First-principles data

We ran r²SCAN, with HSE06's ε∞ on IrO6Y2 [P21/c, #14] and found that its static dielectric constant is 16.0.

We ran HSEsol on CsLuS4Sn [P-1, #2] and found that its static dielectric constant is 10.1.